Computed values

r²SCAN run on cubic Y2O3 (Ia-3), Si on Y's site next to a vacancy of O, charge +1, on the Y site with 6 O at 2.25 to 2.33 Å finished: q_Bader(O) averaged over 2 atoms 4.6 Å from the defect center = -1.47 e, Bader effective charge of an individual Y atom at a distance of 5.0 Å from the defect center = 2.20 e
DD-PBE0 on r2SCAN geometries run on an extra Mn atom in amorphous HfO2, charge +3, Fermi level at mid-gap, mean over cells' lowest sites (remark: not checked against measurements; a learned potential made the glass; the glass settled further in some cells) finished: E_sol (ref. free Mn atom) = -3.10 eV
LAK on r2SCAN geometries run on a-InZnO (In:Zn = 2:1), O atom (bonded to 4 In at 2.14 to 2.34 Å), melt-quench model no. 5, without defects (remark: such values missed their lab check; a learned potential made the glass) finished: ¹⁷O NMR quadrupolar coupling parameter C_Q = 2.37 MHz
HSE06-D3(BJ)//r2SCAN+rVV10 run on α-cristobalite SiO2(101) with 4.9 single silanols per nm², reaction O-InMe2* + MeOH → O-InMe(OMe)* + CH4 (co-reactant's ligand exchange; following O-H* + InMe3 → O-InMe2* + CH4; the grafted In is bonded to one O and one OH of the surface), 1.63 nm² cell finished: calculated HOMO–LUMO gap of the thin slab before reaction (including surface states) = 5.89 eV, highest occupied level of the slab relative to the vacuum level before the reaction = -7.14 eV, vacuum-aligned lowest empty level of the slab before the surface reaction = -1.25 eV, calculated thin-slab band gap including surface states at the transition state = 6.13 eV, calculated post-reaction bandgap of the thin slab with surface states included and any volatile product desorbed = 6.00 eV, highest occupied level of the slab relative to the vacuum level after the reaction and removal of any gaseous product = -7.33 eV